DFT results

- As2 Ga1 In1 (space group R3m), -4.5% biaxial strain in the (0001) plane: PET-OMAD-S+D3(BJ) (machine-learned potential) energy relative to the unstrained structure 42.04 meV per atom, mean in-plane normal stress in the tension-positive convention -6.402 GPa
- Co1 Ni2 Pd3 Si3 (space group I4̄m2), at 3 GPa: DFT (r2SCAN) cell length a 3.904 Å, c 16.50 Å, density 7.656 g/cm³, mean nearest-neighbor separation 2.381 Å, minimum distance from Si to its nearest neighbors 2.376 Å, longest Si–X distance (X = first-shell neighbor) 2.394 Å